crystal; case; theory; remark; quadrupole coupling C_Q of ⁶⁷Zn [MHz]
InGaZnO₄ (amorphous); "Zn atom (bonded to 4 O and 1 H; to 4 O without the defect; 1.83 Å from the defect) at interstitial H (charge -1; as H on metal; nearest metals Ga at 1.6 Å, Zn at 1.8 Å, Ga at 2.9 Å, In at 3.0 Å and Ga at 3.2 Å)"; LAK on r2SCAN geometries; "such values missed their lab check; a learned potential made the glass; usually not the lowest form at this charge; the sign means little, as η is near 1"; 19.5